{"compound": "an O vacancy near the interface of orthorhombic Hf0.5Zr0.5O2(100) on amorphous SiO2", "system": "1.9 Å into the amorphous SiO2 from interface 1", "method": "TASK", "remark": "one site in one model; shallow levels aren't counted; the defect moves or rebonds away from this site; a nearby site is lower; a lower state of another sort isn't counted", "stable charge state with the Fermi level at the VBM of orthorhombic Hf0.5Zr0.5O2 [e]": 2, "stable charge state with the Fermi level at the CBM of orthorhombic Hf0.5Zr0.5O2 [e]": 0.00}
{"compound": "interface-adjacent O vacancy for o-Hf0.5Zr0.5O2(100) on a-Al2O3", "system": "2.9 Å into the amorphous Al2O3 from interface 2, at a site bonded to 3 Al", "method": "r²SCAN", "remark": "one site in one model; shallow levels aren't counted; a lower structure may be missing", "stable charge state with the Fermi level at the VBM of orthorhombic Hf0.5Zr0.5O2 [e]": 2, "stable charge state with the Fermi level at the CBM of orthorhombic Hf0.5Zr0.5O2 [e]": 0.00}